Formula & Symmetry & Method & Mean Bader basin volume (V) [Å³] & Mean Bader basin volume (Ir) [Å³] \\
\hline
IrV & Cmmm & r²SCAN & 9.1 & 18.4 \\